Within RPBE//r2SCAN+rVV10, the etch step *RuOCl + *Cl → RuOCl2(g) (the Ru is an adatom, and takes Cl from the terrace) on Ru(10-10) with 1.1 Cl/nm² on the terrace (0.92 nm² cell) (remark: not checked against measurements; its electronic state is in doubt; r2SCAN+rVV10's magnetism here may be an artefact; the open-shell product is less sure) is found to have an effective barrier including desorption, defined as the largest rise from any state to a later state of 5.25 eV.
Within rev-vdW-DF2, outward hopping of atomic sulfur at the Si-terminated C54-type TiSi2(111) surface (axes a < b < c, 1.5 S atoms/nm², from its most stable site up to 2.15 Å deep to that on the surface) (remark: not checked against measurements; the clean surface is partly reconstructed; a host atom moved far off its site; metastable, as a structure with a displaced host atom lies lower; the saddle leads to a state with a displaced host atom) is found to have an overall energy barrier without zero-point correction of 0.37 eV and a ZPE correction to the activation energy of -0.01 eV.
Within HSE06-D3(BJ)//r2SCAN+rVV10 with a CCSD(T) cluster correction, the reaction O-SiHCl2* + H2O2 → O-SiCl2(OH)* + H2O (oxidant's insertion; following O-H* + SiHCl3 → O-SiHCl2* + HCl; the grafted Si is bonded to one O of the surface) on (101)-oriented alpha-cristobalite SiO2 with a silanol number of 4.9 OH/nm2 (all single silanols) (1.63 nm² cell) (remark: not checked against measurements; a lower path may exist) is found to have an overall barrier for reaction and desorption, taken as the largest uphill energy difference from any earlier to any later state of 1.23 eV.
The etch step *Hf + *OH + HCl(g) → *Hf-Cl + H2O(g) (HCl turning OH into H2O; once the site has reacted with 1 HCl) on pristine amorphous HfO2 surface (1.19 nm² cell) was studied in ωB97M-V//r2SCAN+rVV10 (remark: not checked against measurements; a barrierless path may exist; a higher saddle may lie on the way; one patch of a glass that a learned potential made), where its effective barrier including desorption, defined as the largest rise from any state to a later state equals 0.66 eV.